Computed values

With r²SCAN, we obtain for Hf3Zr5N2 (hafnium zirconium nitride) [Ibam, No. 72] a bulk modulus B of 129 GPa.